Within r²SCAN, LiZnGa3As4 [P-42m] is found to have a bulk modulus of 68 GPa.

Within r2SCAN+rVV10, HgSn6As18 [R-3m] is found to have a bulk modulus of 34 GPa.

Li3Ag2Sc3In2O10 [P-3m1] was studied in r²SCAN, where its bulk modulus equals 117 GPa.

Within r²SCAN, CaBa2CsGe4 [Pmmn, no. 59] is found to have a bulk modulus of 24 GPa.

GaZn3Ir4 [Im-3m, no. 229] was studied in r²SCAN, where its bulk modulus equals 239 GPa.

ZnMg2 [Fddd, no. 70] was studied in r²SCAN, where its bulk modulus equals 51 GPa.

Within r2SCAN+rVV10, La2CaSb2 [P4/mbm, no. 127] is found to have a bulk modulus of 54 GPa.

Within r2SCAN+rVV10, hcp Zn [P6_3/mmc, no. 194] is found to have a bulk modulus of 87 GPa. Experimentally, Zn (P63/mmc) has a bulk modulus of 59.8 GPa (hcp, isothermal).

tetragonal Ni2BaAs2 was studied in r²SCAN, where its bulk modulus equals 70 GPa.

Cs2C2O4 [Pbam] was studied in r²SCAN, where its bulk modulus equals 27 GPa.

Al8Ge [I4/mmm, no. 139] was studied in r²SCAN, where its bulk modulus equals 88 GPa.

Al3Ga5SiO14 [Cm, no. 8] was studied in r²SCAN, where its bulk modulus equals 194 GPa.

NbLi3S4 [I-42m, no. 121] was studied in r2SCAN+rVV10, where its bulk modulus equals 33 GPa.

Within r2SCAN+rVV10, LiNiIn2 [Fm-3m] is found to have a bulk modulus of 89 GPa.

Co16SbO24Te7F16 [Pm, no. 6] was studied in r2SCAN+U, where its bulk modulus equals 81 GPa.

RuBaO4 [I4_1/a, no. 88] was studied in r²SCAN, where its bulk modulus equals 64 GPa.

Within r²SCAN, WSi2 [Fddd, no. 70] is found to have a bulk modulus of 236 GPa. As measured, WSi2 (I4/mmm) has a bulk modulus of 222 GPa.

Ti12Na7O28 [Pm, no. 6] was studied in r²SCAN, where its bulk modulus equals 94 GPa.

Within r²SCAN, Y6RhSe5 [C2/m] is found to have a bulk modulus of 65 GPa.

B2ONF [Cmcm, no. 63] was studied in r2SCAN+rVV10, where its bulk modulus equals 51 GPa.

Within r²SCAN, Rh3BiO6 [C2/m, no. 12] is found to have a bulk modulus of 133 GPa.

Within r²SCAN, PbCoFe2 [Cmcm, no. 63] is found to have a bulk modulus of 94 GPa.

V2O5 [P-3m1] was studied in r²SCAN, where its bulk modulus equals 37 GPa. Measurements on V2O5 (Pmmn) find a bulk modulus of 50 GPa.

Within r²SCAN, K2NiF4-type SnBa2O4 is found to have a bulk modulus of 110 GPa.